According to r2SCAN shifted to the HSE06 gap, SrHfV2O8 (C2/m) has a direct absorption edge (α = 1 μm⁻¹) of 4.75 eV, a theoretical onset–gap separation (E_onset − E_gap) of 0.14 eV, a direct absorption edge (α = 10 μm⁻¹) of 5.26 eV, a direct contribution to the absorption coefficient at 589 nm of 0.00 per μm and a theoretical maximum power conversion efficiency of a 0.5 μm thick solar cell from direct absorption of 0.0 %.
According to r2SCAN+rVV10, the 121Sb Mössbauer spectrum of FeSbO2Br (P21) has a Sb IS vs. InSb of -5.10 mm/s, an eQV_zz(Sb) of 12.70 mm/s, a V_zz at the Sb nucleus of -29.0 ×10²¹ V/m² and an electric field gradient asymmetry η at the antimony nucleus of 0.15.
At the r2SCAN+rVV10 level, hexagonal Fr₃Sb (No. 194) shows a 400–700 nm absorption cross section per volume of a sphere in water in the small-particle limit of 17 μm²/μm³ and a 700–1350 nm absorption cross section per volume of a sphere in water in the small-particle limit of 4.9 μm²/μm³.
At the HSE06 hybrid DFT level, rhombohedral LaSb₅O₁₂ (No. 166) shows a theoretical electronic band gap of 4.70 eV.
According to r2SCAN meta-GGA, tetragonal Au₃Nd₁₀As₈O₁₀ (No. 87) has an average Bader charge of Nd of 2.06 e, an average Bader charge of Au of -0.52 e, an average Bader charge of As of -0.63 e and an average Bader charge of O of -1.40 e.
At the r2SCAN meta-GGA level, CaHf2Ir3 (P4/mmm) shows a ΔH_f of -0.87 eV per atom.
At the r2SCAN meta-GGA level, monoclinic SnAg₂Ba₂ (No. 15) shows a number of 5p electrons per tin atom in filled states of 4.0 and a Sn 5p-band center vs. E_F (occupied states) of -1.68 eV.
According to r2SCAN meta-GGA, tetragonal ZrGeSb (No. 129) has an electronic DOS at the Fermi energy of 0.32 per eV per atom.
At the r2SCAN+rVV10 level, AuGaBr5 (C2/c) shows a number of 5d electrons per gold atom in filled states of 9.4, an Au 5d-band center vs. E_F (occupied states) of -3.77 eV, a number of 4s electrons per gallium atom in filled states of 1.0, a Ga 4s-band center vs. E_F (occupied states) of -8.26 eV, a number of 4p electrons per gallium atom in filled states of 1.6 and a number of 4p electrons per bromine atom in filled states of 5.3.
According to r2SCAN+rVV10, triclinic Bi₂NaCl₇ (No. 2) has a number of 6s electrons per bismuth atom in filled states of 2.0, a band center ε_6s − E_VBM of occupied Bi states of -8.73 eV, a number of 6p electrons per bismuth atom in filled states of 1.8, a number of 3p electrons per chlorine atom in filled states of 5.5 and a band center ε_3p − E_VBM of occupied Cl states of -1.51 eV.
According to r2SCAN+rVV10 shifted to the HSE06 gap, rhombohedral LaLiNa₂Cl₆ (No. 146) has a refractive index perpendicular to the c axis at 589 nm of 1.68 and a refractive index at 589 nm for light polarized along c of 1.67.
At the r2SCAN meta-GGA level, CaBiVO5 (P-1) shows a number of 6s electrons per bismuth atom in filled states of 1.7, a band center ε_6s − E_VBM of occupied Bi states of -7.86 eV, a number of 6p electrons per bismuth atom in filled states of 1.3, a band center ε_6p − E_VBM of occupied Bi states of -3.39 eV, a number of 3d electrons per vanadium atom in filled states of 3.0 and a band center ε_3d − E_VBM of occupied V states of -3.48 eV.